Calculations on a Mn-for-Ge substitution (MnGe) in scheelite-type ZrGeO₄ (1 in 4) with r2SCAN+rVV10 yield a total spin moment ms of the cell of 3 μ_B and a maximum site-projected spin moment of 2.515 μ_B.
Calculations on orthorhombic Ca1 Mg1 S2 (Cmcm) with PBEsol yield a calculated E_gap of 2.80 eV.